Calculated properties

Crystal & Case & Method & Remark & Thermochemical threshold energy at 0 K [eV] \\
\hline
gas-phase ion-pair formation e⁻ + HfF3(NMe2) → HfF2(NMe2)⁺ + F⁻ + e⁻ & - & CCSD(T)//ωB97X-D3(BJ) & not checked against measurements & 10.38 \\
the gas-phase dissociative electron attachment e⁻ + YCl3(AsH3) → YCl2(AsH3) + Cl⁻ & - & ωB97M-V//ωB97X-D3(BJ) & not checked against measurements & 2.16 \\
gas-phase ion-pair formation e⁻ + Ru(CO)(CNMe) → Ru(CO)⁺ + CNMe⁻ (as loosely held pieces) + e⁻ & CNMe: methyl isocyanide & CCSD(T)//ωB97X-D3(BJ) & not checked against measurements; some of this molecule's thresholds have a large triples correction; a ground state's spin is unsure & 9.67 \\
gas-phase dissociative electron attachment e⁻ + Ni(allyl)2 → Ni(allyl) + allyl⁻ & - & B2GP-PLYP-D3(BJ)//ωB97X-D3(BJ) & not checked against measurements & 3.45 \\
electron-attachment-induced cleavage of vapor-phase SbHBr into neutral SbBr and the atomic hydrogen anion & - & r2SCAN-D4//ωB97X-D3(BJ) & not checked against measurements & 1.79 \\
Cl atom elimination from ZrCl₂(OH) upon gas-phase electron capture to leave the ZrCl(OH)⁻ anion & - & B2GP-PLYP-D3(BJ)//ωB97X-D3(BJ) & not checked against measurements & 4.36 \\
dissociative attachment (e + SnH → Sn + H⁻, gas phase) & - & B2GP-PLYP-D3(BJ)//ωB97X-D3(BJ) & not checked against measurements; an atom's spin-orbit lowering may be too small & 1.94 \\
gas-phase ion-pair formation e⁻ + TaCl4(StBu) → TaCl3(StBu)⁺ + Cl⁻ + e⁻ & - & B2GP-PLYP-D3(BJ)//ωB97X-D3(BJ) & not checked against measurements & 6.61 \\
electron-attachment-induced cleavage of vapor-phase RuF₂(CO)₂ into neutral RuF(CO)₂ and the atomic fluorine anion & - & r2SCAN-D4//ωB97X-D3(BJ) & not checked against measurements; a ground state's spin is unsure & 0.18 \\
electron-attachment-induced cleavage of vapor-phase NbF₅ into neutral NbF₄ and the atomic fluorine anion & - & r2SCAN-D4//ωB97X-D3(BJ) & not checked against measurements & 2.23 \\
dissociative ionization of gas-phase IrOF₃ by electron impact to give IrF₃⁺ + O + 2e⁻ & - & B2GP-PLYP-D3(BJ)//ωB97X-D3(BJ) & not checked against measurements; includes a large, rough spin-orbit shift; a ground state's spin is unsure & 15.10 \\
gas-phase dissociative electron attachment e⁻ + ZrCl2(OEt) → ZrCl(OEt) + Cl⁻ & - & CCSD(T)//ωB97X-D3(BJ) & not checked against measurements; a ground state's spin is unsure & 1.90 \\
gas-phase EI fragmentation pathway SiFClI₂ + e⁻ → SiClI₂ + F⁺ + 2e⁻ & - & r2SCAN-D4//ωB97X-D3(BJ) & not checked against measurements & 23.65 \\
gas-phase dissociative ionization e⁻ + Te(SiMe3)Cl → TeCl⁺ + SiMe3 + 2 e⁻ & - & ωB97M-V//ωB97X-D3(BJ) & not checked against measurements & 11.79 \\
gas-phase dissociative ionization e⁻ + GeMe2(NH2) → GeMe(NH2)⁺ + CH3 + 2 e⁻ & - & ωB97M-V//ωB97X-D3(BJ) & not checked against measurements & 9.60 \\
gas-phase EI fragmentation pathway ClO₂F + e⁻ → ClO₂ + F⁺ + 2e⁻ & - & r2SCAN-D4//ωB97X-D3(BJ) & not checked against measurements & 19.75 \\